Formula, Case, Functional, Remark, Hirshfeld charge of the hafnium atom in the product [e], Hirshfeld (stockholder) charge on the silicon atom at the site of reaction in the product [e]
the gas-phase reaction Hf(CH3O)3Cp + cyclo[CH2SiH2CH2SiH2] → Hf(CH2SiH2CH2SiH2OCH3)(CH3O)2Cp, second reactant: a molecular model of a carbosilane ring of two Si; surface modeled: a low-k organosilicate, ωB97X-D3(BJ), "the new group bends back onto the metal, which a surface may not allow; the bond is only partly broken in the product", 0.66, 0.34